Computed values

| compound | space group | system | method | ionization potential [eV] |
|---|---|---|---|---|
| Ca3SeC3 | P-6m2 | (11-20)-oriented surface, 6.1 Å thick layer | DFT (LDA) | 3.44 |